{"compound": "beta-selenium dioxide", "space_group": "Pmc2₁", "experiment": "SeO2 (downeyite, P42/mbc): density = 4.15 g/cm³", "method": "r2SCAN+rVV10", "crystal density [g/cm^3]": 4.41, "E_compound − E_competing phases [meV atom⁻¹]": -194, "cohesive energy E_c [eV/atom]": 3.55}
{"compound": "(As₄SeS₂)(As₄S₃)₂", "space_group": "Cm", "method": "r2SCAN+rVV10", "crystal density [g/cm^3]": 3.73, "E_compound − E_competing phases [meV atom⁻¹]": 16, "cohesive energy E_c [eV/atom]": 3.17}
{"compound": "Pd₃Hg", "space_group": "I4/mmm", "method": "DFT (r2SCAN)", "crystal density [g/cm^3]": 13.39, "E_compound − E_competing phases [meV atom⁻¹]": -20, "cohesive energy E_c [eV/atom]": 3.36, "density of states at the Fermi level [per eV per atom]": 0.56}
{"compound": "NpTe₃", "space_group": "P2₁/m", "method": "r2SCAN+rVV10", "crystal density [g/cm^3]": 7.63, "E_compound − E_competing phases [meV atom⁻¹]": 133, "cohesive energy E_c [eV/atom]": 3.93}
{"compound": "Cu3Sn4", "space_group": "C2/m", "method": "DFT (r2SCAN)", "crystal density [g/cm^3]": 8.02, "E_compound − E_competing phases [meV atom⁻¹]": 78, "cohesive energy E_c [eV/atom]": 3.45, "density of states at the Fermi level [per eV per atom]": 0.33}
{"compound": "YPd₂", "space_group": "Fd3̄m", "method": "DFT (r2SCAN)", "crystal density [g/cm^3]": 8.95, "E_compound − E_competing phases [meV atom⁻¹]": 107, "cohesive energy E_c [eV/atom]": 4.91, "density of states at the Fermi level [per eV per atom]": 0.42}
{"compound": "Zr₂GeSiSe₂", "space_group": "Immm", "method": "DFT (r2SCAN)", "crystal density [g/cm^3]": 6.44, "E_compound − E_competing phases [meV atom⁻¹]": 101, "cohesive energy E_c [eV/atom]": 5.25, "density of states at the Fermi level [per eV per atom]": 0.19}
{"compound": "CuZn₇Ge₈N₁₆", "space_group": "P1", "method": "DFT (r2SCAN)", "crystal density [g/cm^3]": 6.08, "E_compound − E_competing phases [meV atom⁻¹]": 42, "cohesive energy E_c [eV/atom]": 4.07}
{"compound": "Li6Ca2Ir6As7", "space_group": "P-6", "method": "r2SCAN+rVV10", "crystal density [g/cm^3]": 9.05, "E_compound − E_competing phases [meV atom⁻¹]": 93, "cohesive energy E_c [eV/atom]": 4.48, "density of states at the Fermi level [per eV per atom]": 0.40}
{"compound": "K₄Zn₅W₆O₂₅", "space_group": "R3", "method": "DFT (r2SCAN)", "crystal density [g/cm^3]": 3.96, "cohesive energy E_c [eV/atom]": 5.35}
{"compound": "B₂TeO₆", "space_group": "P1̄", "method": "r2SCAN+rVV10", "crystal density [g/cm^3]": 4.29, "E_compound − E_competing phases [meV atom⁻¹]": 39, "cohesive energy E_c [eV/atom]": 5.42}
{"compound": "CsLa₄Zn₂GeAsO₅", "space_group": "P2/m", "method": "DFT (r2SCAN)", "crystal density [g/cm^3]": 6.06, "cohesive energy E_c [eV/atom]": 5.30}